First-principles data

With r2SCAN, we obtain for SrCa4S5 (C2/m) a volume of 24.0 Å³ per atom.